Calculated properties

Calculations on a (11-20)-oriented surface of hafnium zirconium titanium nitride (Hf2ZrTiN4) (space group R-3m, no. 166) (film 7.9 angstroms in thickness) with optPBE-vdW (remark: doubtful: it includes the strain energy of another functional's geometry) yield a surface energy per unit area of 2.84 J m-2.
With HSE06, we obtain for substitutional Ge on the Au site in L12 Cu3Au (space group Pm-3m, no. 221) (substituted fraction x = 1/8) a DOS within ~0.4 eV of EF of 0.226 states/eV per atom.
With MACE-MPA-0 (machine-learned potential), we obtain for indium hafnium tin oxide (In4HfSn2O12) (space group P1, no. 1) a K0 of 168 GPa.
Calculations on a (100)-oriented surface of rubidium silver niobium sulfide (Rb2AgNbS4) (space group Fddd, no. 70) (film 4.4 angstroms in thickness) with PBEsol yield a calculated band gap Eg of 0.00 eV.
Calculations on IrCo2Ni (space group I-4m2) with PBEsol+DMFT yield a max. long-lived d moment (PM state) of 0.753 μ_B and a highest instantaneous on-site magnetic moment of the d electrons of 1.630 μ_B.
With PET-MAD-S 1.6 (machine-learned potential), we obtain for V4Mo intermetallic (space group R-3m, no. 166) a K0 of 155 GPa.
With r2SCAN, we obtain for AuV4SiC2(11-20) surface (space group P-6m2, no. 187) (film 4.4 angstroms in thickness) a work function Φ of 4.12 eV.
Calculations on a (100)-oriented surface of hafnium nickel silicide (HfNiSi3) (space group Cmmm, no. 65) (film 3.9 angstroms in thickness) with r2SCAN yield an average nearest-neighbor distance ⟨dNN⟩ of 2.383 Å, a height difference between the highest and lowest nuclei in the film of 2.921 Å and a minimum interatomic distance of 2.279 Å.
Calculations on Hf6C3O2 (space group C2/m) with LDA yield a DOS within ~0.4 eV of EF of 0.287 states/eV per atom.
With r2SCAN, we obtain for a (100)-oriented surface of scandium hafnium nitride (Sc5HfN4) (space group C2/m, no. 12) (film 13.4 angstroms in thickness) a DOS within ~0.2 eV of EF of 0.457 states/eV per atom.
With SOGGA, we obtain for a neutral missing Y atom in barium yttrium fluoride (BaYF5) (space group P4/mmm, no. 123) (28-atom host supercell) a net spin magnetic moment per cell of 3 μ_B and a maximum local spin moment of 0.292 μ_B.
Calculations on a neutral O vacancy (next to 1 Cu and 3 Ga) in Cu2InGaO4 (space group P-3m1) (32-atom cell) with r2SCAN yield an average outward movement of the atoms coordinating the defect site of -0.129 Å and a largest displacement of a host atom of 0.440 Å.